{"compound": "ZrTiN2", "space_group": "P4/mmm", "system": "(110) surface, 8.8 Å film", "method": "PBE", "electron work function [eV]": 2.25}
{"compound": "ordered Hf0.5Ti0.5Ge0.5Si1.5 (100) surface", "space_group": "No. 5", "system": "d_slab = 6.5 Å", "method": "r2SCAN", "electron work function [eV]": 4.15}
{"compound": "TiMo2", "space_group": "Fmmm", "system": "(001) surface, 6.6 Å film", "method": "LDA", "electron work function [eV]": 4.81}
{"compound": "NiMoP2", "space_group": "P63/mmc", "system": "(10-10) surface, 5.8 Å film", "method": "r2SCAN", "electron work function [eV]": 4.92}